Simulation summary

the Σ3 (55-7)/(-1-13)[1-10] asymmetric tilt grain boundary in rock-salt TiN by RPBE (remark: not checked against measurements) => work of separation per unit area 2.38 J m-2
bcc tungsten Σ17(223)[11̄0] symmetrical tilt grain boundary by r2SCAN (remark: not checked against measurements) => work of separation per unit area 5.33 J m-2
Σ9 (221)[11̄0] STGB in fcc Ag by PBEsol (remark: not checked against measurements) => work of separation per unit area 1.69 J m-2
Σ77 (8-23)[11-2] symmetric tilt grain boundary in fcc Al by r2SCAN (remark: not checked against measurements) => work of separation per unit area 1.68 J m-2
m-HfO₂ (001) twin boundary by HSE06 (remark: not checked against measurements; may depend on the cell's size) => work of separation per unit area 2.71 J m-2
Σ13(510) symmetric tilt grain boundary with a [001] tilt axis in bcc Mo by RPBE (remark: not checked against measurements) => work of separation per unit area 4.21 J m-2
(325̄2) twin in hexagonal close-packed ruthenium by r2SCAN (remark: not checked against measurements) => work of separation per unit area 5.06 J m-2
hcp Ru(0001) / 14.7 O atoms per nm² / CsCl-type NiAl(110) junction, stack given from the bottom up, 13/7 in-plane cell matching, maximum strain 1.1%, parallel close-packed rows by RPBE (remark: the same calculation in r2SCAN missed its lab check; an idealized interface; the parted faces rebuild; a lower structure may exist) => work of separation at the weakest cut 1.48 J m-2
Σ37 (743)[-111] symmetric tilt grain boundary in fcc Rh by PBEsol (remark: not checked against measurements) => work of separation per unit area 4.23 J m-2
(336̄2) twin boundary in WC-type TaN by RPBE (remark: not checked against measurements; the cut leaves faces that lie above the crystal's plain ones) => work of separation per unit area 3.77 J m-2
Σ5 (430)/(100)[001] asymmetric tilt grain boundary in diamond-cubic Ge by r2SCAN (remark: not checked against measurements) => work of separation per unit area 2.02 J m-2
Σ3 (111)[1-10] symmetric tilt grain boundary in bcc Fe by PBEsol (remark: not checked against measurements; a lower structure may exist; the boundary has opposed moments; the cleaved cell has opposed moments) => work of separation per unit area 4.75 J m-2
Σ29(423) symmetric tilt grain boundary about the [112̄] axis in fcc Cu by r2SCAN (remark: not checked against measurements) => work of separation per unit area 2.62 J m-2
CsCl-type IrAl with a Σ33 (714)[112̄] symmetric tilt grain boundary by PBEsol (remark: not checked against measurements) => work of separation per unit area 3.42 J m-2
Σ5 (210)[001] symmetric tilt grain boundary in bcc Ta by PBEsol (remark: not checked against measurements; the cut leaves faces that lie above the crystal's plain ones; may depend on the cell's size) => work of separation per unit area 4.64 J m-2
the Σ5 (430)/(100)[001] asymmetric tilt grain boundary in CsCl-type RhAl by r2SCAN (remark: not checked against measurements) => work of separation per unit area 3.13 J m-2
Σ3 asymmetric tilt grain boundary joining (445̄) and (2̄2̄7) planes about a [11̄0] tilt axis in CsCl-type NiAl by RPBE (remark: not checked against measurements) => work of separation per unit area 3.46 J m-2
[11̄0] symmetric tilt boundary Σ11(113) in BCC niobium by RPBE (remark: not checked against measurements) => work of separation per unit area 3.41 J m-2
Σ5 (001) twist grain boundary in fcc Au by PBEsol (remark: not checked against measurements) => work of separation per unit area 1.96 J m-2
NiSi(010)/F/NiSi(010) sandwich (MnP-type NiSi, 12.3 F atoms per nm²), layers listed bottom to top, close-packed directions aligned by RPBE (remark: the same calculation in r2SCAN missed its lab check; an idealized interface; a small or negative work is unsure) => work of separation at the weakest cut -0.21 J m-2
the Σ5 (110)/(7-10)[001] asymmetric tilt grain boundary in fcc Ir by RPBE (remark: not checked against measurements) => work of separation per unit area 3.90 J m-2
Σ9 (114)[1-10] symmetric tilt grain boundary in CsCl-type RuAl by r2SCAN (remark: not checked against measurements) => work of separation per unit area 3.77 J m-2
the Σ9 (221)[1-10] symmetric tilt grain boundary in rock-salt ZrN by r2SCAN (remark: not checked against measurements) => work of separation per unit area 3.04 J m-2
(213̄2) twin in hexagonal close-packed zirconium by r2SCAN (remark: not checked against measurements; r2SCAN puts another bulk phase lower) => work of separation per unit area 2.99 J m-2